DFT-r2SCAN predicts that Ga16Pt11NiSr4 [I4mm] has a density of states N(E) averaged over approximately EF ± 0.4 eV of 0.400 states/eV per atom. PBEsol+SOC predicts that Ni2Pt [I41/amd] has a magnetic moment of 0.51 μ_B/atom. DFT-PBEsol gives Sr4Sb2O [I4mm] a computed minimum direct energy gap of 0.984 eV. r²SCAN+rVV10 gives vanadium at the Cr position (site 1 of 2) in Cr2BiAgO8 [I-4] (1-in-8 replacement) a ΔE_sub of -0.89 eV. DFT-PBEsol gives Al6Ta5 [Cmmm] a density of states N(E) averaged over approximately EF ± 0.4 eV of 0.513 states/eV per atom. DFT-r2SCAN predicts that As substituting for Bi in Hf2Ni2GaBi [Fdd2] (1 in 4) has a ΔE_sub of -1.36 eV. DFT-PBEsol gives Bi3ScBa4O12 [Im-3m] a density of states N(E) averaged over approximately EF ± 0.4 eV of 0.157 states/eV per atom. GAM gives a (10-10)-oriented surface of Sn2Ga3CoLa3 [P-62m] (film thickness 6.4 Å) (remark: doubtful: it includes the strain energy of another functional's geometry) an E_surf of 0.55 J m-2. MACE-MPA-0 (machine-learned potential) gives GaAlIn2Sc8 [Imm2] a formation energy per atom of -0.39 eV per atom. MACE-MPA-0 (machine-learned potential) predicts that MgCa5S6 [C2/m] has a lowest optical-branch frequency at the BZ center (negative for an imaginary mode) of 135.0 cm^-1. DFT (LDA) gives a sheet of HfTeHI [R3m] (1 layer) (remark: doubtful) a CBM depth below vacuum of 2.61 eV. HISS gives Ta at the In position (TaIn) in InPd3 [Pm-3m] (1-in-8 replacement) a density of states N(E) averaged over approximately EF ± 0.4 eV of 0.327 states/eV per atom.